First-principles data

We ran DFT-PBEsol on Sc2RuIr (P4/mmm) and found that its compression modulus is 172 GPa.
We ran DFT-PBEsol on Ti$_2$TaW$_3$ (P3m1, no. 156) and found that its compression modulus is 224 GPa.